| Compound | Space group | System | Functional | Remark | Result |
|---|---|---|---|---|---|
| NaNbO3 | R3c | (11-20) surface, 8.1 Å film | PBE | doubtful: it includes the strain energy of another functional's geometry | surface energy 0.9 J/m2 |
| AsIn₃P₂ | P3m1, #156 | - | RPBE | - | calculated smallest direct gap 0.353 eV |
| MgSSeZn | P3m1, #156 | - | HSEsol | - | calculated widest gap near the Fermi level 2.770 eV; calculated gap between filled and empty levels 2.770 eV |
| O₂V(R) | - | (0 0 1)-oriented surface, d_slab = 7.1 Å | PBE+U | - | net moment 0.3 μB/atom |
| Al₂Ru | I4/mmm, #139 | (1 0 0)-oriented surface, d_slab = 6.2 Å | r²SCAN | - | mean distance to the nearest neighbour 2.519 Å; distance between the film's outermost nuclei 4.599 Å; shortest distance between two atoms 2.471 Å |
| CrH₂O₂ | Cmc2₁, #36 | 2D form, 1-layer-thick film | r2SCAN+rVV10 | not the ground state | electron affinity 1.8 eV |
| C₄Ti₃W | R-3m, #166 | Ta at the Ti position (Ta_Ti) (site 2 of 2), 1 of 12 replaced | LDA | - | density of states within about 0.4 eV of the Fermi level 0.307 states/eV per atom |
| L12 MnPt₃ | Pm-3m, #221 | In at the Mn position (In_Mn), 1 of 8 replaced | PBE | - | density of states within about 0.4 eV of the Fermi level 0.788 states/eV per atom; spin polarisation near the Fermi level 23.74 %; net spin moment of the cell 30.2 μB; largest spin moment on one atom 3.807 μB |
| NiPS3 | - | sheet | LDA | doubtful | calculated gap between filled and empty levels 0.000 eV |
| AlIrRuTi | P4mm, #99 | neutral Ru-on-Ir antisite defect (Ru_Ir), 32 atoms/cell | PBEsol | - | mean outward shift of the defect site's first shell of neighbours -0.008 Å; largest shift of a host atom 0.019 Å |
| L12 LaSn₃ | - | - | WC | doubtful: the average over energy may be far from the value at the Fermi level itself, and can even change the other way | density of states within about 0.4 eV of the Fermi level 0.586 states/eV per atom |
| AlAs | - | neutral Al vacancy defect (Vac_Al), 32 atoms/cell | PBEsol+D3(BJ) | doubtful: the moment doesn't fit the electron count, so bands are partly filled on this k-mesh | net spin moment of the cell 1.672 μB; largest spin moment on one atom 0.261 μB |
| L12 AuPd₃ | - | - | PET-OMAD-S (machine-learned potential) | - | shear modulus (Hill average) 39.99 GPa; Young's modulus (Hill average) 111.4 GPa; energy of mixing from Pd and Au in the Fm-3m structure -50.94 meV/atom; Poisson's ratio (Hill average) 0.393; longitudinal speed of sound in a polycrystal 3.997 km/s; transverse speed of sound in a polycrystal 1.680 km/s |
| CdO₃Se | Pnma, #62 | N at the O position (N_O) (1-fold site), 8.33% N-doped | PBE+D3 | - | net spin moment of the cell 1 μB; largest spin moment on one atom 0.457 μB |
| Bi₄SeTe₅ | P2/m, #10 | 2D form, 1-layer-thick film | LDA | - | calculated band gap 0.8 eV |
| Pb3SSe2 | I4/mmm | P substituting for Se, 1 in 10 | r²SCAN | - | calculated widest gap near the Fermi level 0.531 eV; calculated gap between filled and empty levels 0.000 eV |